DFT results

| formula | symmetry | functional | remark | result |
|---|---|---|---|---|
| YMoN3 | C2/c | r2SCAN+rVV10 | - | splitting between the lowest and next conduction bands at the conduction band minimum 0.28 eV; minimum VB1–VB2 splitting over states near the VBM 0.10 eV; lowest hole effective mass in any crystal direction 0.61 m_e; largest principal effective mass of holes 2.08 m_e; energy separation between the VBM and the opposite-spin valence band edge 0.00 eV; energy separation between the highest and second-highest valence bands at the VBM k-point 0.25 eV |
| Mg2Ge2As3P | C2 | r2SCAN | - | splitting between the lowest and next conduction bands at the conduction band minimum 0.17 eV; minimum VB1–VB2 splitting over states near the VBM 0.15 eV; lowest hole effective mass in any crystal direction 0.26 m_e; largest principal effective mass of holes 0.57 m_e; energy separation between the VBM and the opposite-spin valence band edge 0.00 eV; energy separation between the highest and second-highest valence bands at the VBM k-point 0.22 eV |
| ZrW2O8 | C2/c | r2SCAN | - | splitting between the lowest and next conduction bands at the conduction band minimum 0.48 eV; minimum VB1–VB2 splitting over states near the VBM 0.00 eV; lowest hole effective mass in any crystal direction 2.39 m_e; largest principal effective mass of holes 11.04 m_e; energy separation between the VBM and the opposite-spin valence band edge 0.00 eV; energy separation between the highest and second-highest valence bands at the VBM k-point 0.08 eV |
| AgMg2InS4 | Pmn21 | r2SCAN+rVV10 | - | splitting between the lowest and next conduction bands at the conduction band minimum 1.03 eV; minimum VB1–VB2 splitting over states near the VBM 0.00 eV; lowest hole effective mass in any crystal direction 0.70 m_e; largest principal effective mass of holes 8.45 m_e; energy separation between the VBM and the opposite-spin valence band edge 0.00 eV; energy separation between the highest and second-highest valence bands at the VBM k-point 0.09 eV |
| lutetium oxysulfide (Lu2O2S) | P-3m1 | r2SCAN | - | splitting between the lowest and next conduction bands at the conduction band minimum 2.65 eV; minimum VB1–VB2 splitting over states near the VBM 0.00 eV; lowest hole effective mass in any crystal direction 0.69 m_e; largest principal effective mass of holes 7.26 m_e; energy separation between the VBM and the opposite-spin valence band edge 0.00 eV; energy separation between the highest and second-highest valence bands at the VBM k-point 0.00 eV |
| SrWN3 | P1 | r2SCAN | - | splitting between the lowest and next conduction bands at the conduction band minimum 1.62 eV; minimum VB1–VB2 splitting over states near the VBM 0.52 eV; lowest hole effective mass in any crystal direction 1.08 m_e; largest principal effective mass of holes 32.81 m_e; energy separation between the VBM and the opposite-spin valence band edge 0.00 eV; energy separation between the highest and second-highest valence bands at the VBM k-point 0.93 eV |
| Pb2CrO5 | C2/m | r2SCAN | - | splitting between the lowest and next conduction bands at the conduction band minimum 0.43 eV; minimum VB1–VB2 splitting over states near the VBM 0.25 eV; lowest hole effective mass in any crystal direction 1.25 m_e; energy separation between the VBM and the opposite-spin valence band edge 0.00 eV; energy separation between the highest and second-highest valence bands at the VBM k-point 0.40 eV |
| holmium stannate (Ho2Sn2O7) | Fd-3m | r2SCAN | - | splitting between the lowest and next conduction bands at the conduction band minimum 1.85 eV; minimum VB1–VB2 splitting over states near the VBM 0.00 eV; lowest hole effective mass in any crystal direction 1.83 m_e; largest principal effective mass of holes 1.83 m_e; energy separation between the VBM and the opposite-spin valence band edge 0.00 eV; energy separation between the highest and second-highest valence bands at the VBM k-point 0.00 eV |
| BaCdS2 | Pnma | r2SCAN | - | splitting between the lowest and next conduction bands at the conduction band minimum 0.40 eV; minimum VB1–VB2 splitting over states near the VBM 0.00 eV; lowest hole effective mass in any crystal direction 0.41 m_e; largest principal effective mass of holes 17.87 m_e; energy separation between the VBM and the opposite-spin valence band edge 0.00 eV; energy separation between the highest and second-highest valence bands at the VBM k-point 0.04 eV |
| Cd2TeS | P-4m2 | r2SCAN+rVV10 | - | splitting between the lowest and next conduction bands at the conduction band minimum 2.42 eV; minimum VB1–VB2 splitting over states near the VBM 0.00 eV; lowest hole effective mass in any crystal direction 0.47 m_e; largest principal effective mass of holes 0.92 m_e; energy separation between the VBM and the opposite-spin valence band edge 0.00 eV; energy separation between the highest and second-highest valence bands at the VBM k-point 0.00 eV |
| thortveitite-type indium germanate | - | r2SCAN | - | splitting between the lowest and next conduction bands at the conduction band minimum 4.59 eV; minimum VB1–VB2 splitting over states near the VBM 0.02 eV; lowest hole effective mass in any crystal direction 1.54 m_e; largest principal effective mass of holes 7.30 m_e; energy separation between the VBM and the opposite-spin valence band edge 0.00 eV; energy separation between the highest and second-highest valence bands at the VBM k-point 0.38 eV |
| rutile SnO2 | P42/mnm | r2SCAN | or more | splitting between the lowest and next conduction bands at the conduction band minimum 5.00 eV |
| OsAs12O20 | I23 | r2SCAN | - | splitting between the lowest and next conduction bands at the conduction band minimum 0.36 eV; minimum VB1–VB2 splitting over states near the VBM 0.00 eV; lowest hole effective mass in any crystal direction 4.80 m_e; largest principal effective mass of holes 4.80 m_e; energy separation between the VBM and the opposite-spin valence band edge 0.00 eV; energy separation between the highest and second-highest valence bands at the VBM k-point 0.00 eV |
| Na3BiMg2O6 | C2/m | r2SCAN+rVV10 | - | splitting between the lowest and next conduction bands at the conduction band minimum 4.63 eV; minimum VB1–VB2 splitting over states near the VBM 0.00 eV; lowest hole effective mass in any crystal direction 3.60 m_e; largest principal effective mass of holes 6.42 m_e; energy separation between the VBM and the opposite-spin valence band edge 0.00 eV; energy separation between the highest and second-highest valence bands at the VBM k-point 0.21 eV |
| AgZn2InTe4 | I-42m | r2SCAN+rVV10 | - | splitting between the lowest and next conduction bands at the conduction band minimum 1.29 eV; minimum VB1–VB2 splitting over states near the VBM 0.00 eV; lowest hole effective mass in any crystal direction 0.46 m_e; largest principal effective mass of holes 0.54 m_e; energy separation between the VBM and the opposite-spin valence band edge 0.00 eV; energy separation between the highest and second-highest valence bands at the VBM k-point 0.00 eV |
| PZT 25/75 (Pb4ZrTi3O12) | I4mm | a calculation of effective masses (r2SCAN on HSE06's structure, without spin-orbit coupling) | - | splitting between the lowest and next conduction bands at the conduction band minimum 0.42 eV; minimum VB1–VB2 splitting over states near the VBM 0.00 eV; lowest hole effective mass in any crystal direction 0.50 m_e; largest principal effective mass of holes 1.16 m_e; energy separation between the VBM and the opposite-spin valence band edge 0.00 eV; energy separation between the highest and second-highest valence bands at the VBM k-point 0.00 eV |
| Y2MoO3(SeO3)3 | P-1 | r2SCAN+rVV10 | - | splitting between the lowest and next conduction bands at the conduction band minimum 0.11 eV; minimum VB1–VB2 splitting over states near the VBM 0.04 eV; lowest hole effective mass in any crystal direction 3.11 m_e; largest principal effective mass of holes 8.02 m_e; energy separation between the VBM and the opposite-spin valence band edge 0.00 eV; energy separation between the highest and second-highest valence bands at the VBM k-point 0.15 eV |
| SrBi2O6 | P-31m | r2SCAN | - | splitting between the lowest and next conduction bands at the conduction band minimum 2.27 eV; minimum VB1–VB2 splitting over states near the VBM 0.08 eV; lowest hole effective mass in any crystal direction 2.82 m_e; largest principal effective mass of holes 9.53 m_e; energy separation between the VBM and the opposite-spin valence band edge 0.00 eV; energy separation between the highest and second-highest valence bands at the VBM k-point 0.42 eV |
| double perovskite Cs2AgAsCl6 | - | r2SCAN+rVV10 | - | splitting between the lowest and next conduction bands at the conduction band minimum 2.28 eV; minimum VB1–VB2 splitting over states near the VBM 0.94 eV; lowest hole effective mass in any crystal direction 0.42 m_e; largest principal effective mass of holes 0.42 m_e; energy separation between the VBM and the opposite-spin valence band edge 0.00 eV; energy separation between the highest and second-highest valence bands at the VBM k-point 1.04 eV |
| Zn2TeSe | P-4m2 | r2SCAN+rVV10 | - | splitting between the lowest and next conduction bands at the conduction band minimum 1.54 eV; minimum VB1–VB2 splitting over states near the VBM 0.00 eV; lowest hole effective mass in any crystal direction 0.43 m_e; largest principal effective mass of holes 0.62 m_e; energy separation between the VBM and the opposite-spin valence band edge 0.00 eV; energy separation between the highest and second-highest valence bands at the VBM k-point 0.00 eV |
| lutetium sulfide (Lu2S3) | R-3c | r2SCAN | - | splitting between the lowest and next conduction bands at the conduction band minimum 0.23 eV; minimum VB1–VB2 splitting over states near the VBM 0.00 eV; lowest hole effective mass in any crystal direction 1.01 m_e; largest principal effective mass of holes 1.06 m_e; energy separation between the VBM and the opposite-spin valence band edge 0.00 eV; energy separation between the highest and second-highest valence bands at the VBM k-point 0.04 eV |
| YWN3 | C2/c | r2SCAN | - | splitting between the lowest and next conduction bands at the conduction band minimum 0.14 eV; minimum VB1–VB2 splitting over states near the VBM 0.10 eV; lowest hole effective mass in any crystal direction 0.57 m_e; largest principal effective mass of holes 2.84 m_e; energy separation between the VBM and the opposite-spin valence band edge 0.00 eV; energy separation between the highest and second-highest valence bands at the VBM k-point 0.29 eV |
| Cs2NaAsBr6 | Fm-3m | r2SCAN+rVV10 | - | splitting between the lowest and next conduction bands at the conduction band minimum 1.28 eV; minimum VB1–VB2 splitting over states near the VBM 0.21 eV; lowest hole effective mass in any crystal direction 2.21 m_e; largest principal effective mass of holes 2.21 m_e; energy separation between the VBM and the opposite-spin valence band edge 0.00 eV; energy separation between the highest and second-highest valence bands at the VBM k-point 0.60 eV |
| Na3Mg2SbO6 | C2/m | r2SCAN+rVV10 | - | splitting between the lowest and next conduction bands at the conduction band minimum 3.93 eV; minimum VB1–VB2 splitting over states near the VBM 0.01 eV; lowest hole effective mass in any crystal direction 4.08 m_e; largest principal effective mass of holes 8.58 m_e; energy separation between the VBM and the opposite-spin valence band edge 0.00 eV; energy separation between the highest and second-highest valence bands at the VBM k-point 0.25 eV |